Simulation summary

r2SCAN run on palladium monosilicide in Pnma, No. 62, free-standing [100] nanowire (d = 0.73 nm), 16-atom Pd8Si8 repeat unit, axial transport at 300 K, atomic-sphere projection (remark: partly reconstructed from the ideal cut) finished: fraction of the ballistic conductance carried by undercoordinated atoms = 97.0 %